VAuO₂ (space group R3̄m), ferromagnetic | HSE06 | net magnetic moment: 0.27 μB per atom
VTiW₂O₈ (space group Immm), (001)-plane biaxial strain: -1.2% | HSE06 (remark: not the ground state) | net magnetic moment: 0.25 μB per atom
AlNiCoFe (space group P4mm), strained +3% in shear between [100] and [001] | PBEsol | net magnetic moment: 1.09 μB per atom
TiCoLa₂O₆ (space group P4/mmm) | RPBE (remark: doubtful) | net magnetic moment: 0.07 μB per atom